Computed values

DFT-r2SCAN run on LiPaTiS4 (Imma) finished: size of the spin moment per protactinium atom with spin-orbit interaction included = 0.47 μB, size of the spin moment per titanium atom with spin-orbit interaction included = 1.02 μB, total spin magnetic moment with spin-orbit coupling = 1.94 μB per formula unit
DFT-r2SCAN run on Sr₃ZnSn₂ (#62) finished: Bader partial charge averaged over Sr sites = 1.33 e, Bader partial charge averaged over Zn sites = -0.45 e, Bader partial charge averaged over Sn sites = -1.78 e